First-principles data

## (110) surface of silicon with every outermost atom terminated by a single hydrogen atom, etch step (*Si)SiF3 + HCl(g) → *SiH + SiClF3(g) (HCl breaking the last Si-Si back bond; once the site has reacted with 2 HF), lateral cell size: 1.25 nm²
RPBE//r²SCAN+rVV10 results
remark: not checked against measurements; may include the relief of strain in an etched pit
ΣE(isolated products) − ΣE(isolated reactants): -2.81 eV
ΔE_rxn from isolated reactants to adsorbed products (before desorption): -2.59 eV
desorption energy of the gas-phase product: -0.22 eV

## clean Ir(111), band of the scissor of CH2 bonded to two C (2 modes per cell) at the reacting site after the step Ru(EtCp)2 → C14H17Ru* + H* (Ru(EtCp)2 dissociates at a C-H bond of an ethyl's CH3), slab model with a cell area of 1.0 nm²
rev-vdW-DF2 results
remark: such values missed their lab check in r2SCAN+rVV10; the product may have lower forms
mean harmonic wavenumber weighted by IR intensity: 1404 cm⁻¹

## 4H-carborundum, C_i-Sc_Si, Si(k) site, total magnetization 0 μ_B (q = +1) and 1 μ_B (q = 0)
HISS results
remark: a lower electronic state was found; such values missed their lab check
Eem for electron capture at q = +1 (vertical, if radiative): 1.07 eV
E_abs for electron photoemission to the conduction band from q = 0 (vertical): 2.70 eV
vertical emission energy for radiative hole capture at charge state 0: 0.98 eV
vertical photoionisation energy for hole release from charge state +1: 2.61 eV

## an SnS-type monolayer of SnS, at -4% biaxial strain, in a form that is relaxed from a start with the two planes slid opposite ways, and the metals close together between the chalcogens, on the polar form's lattice
r²SCAN results
remark: not checked against measurements
E_tot w.r.t. the polar form: 438.05 meV per 4-atom cell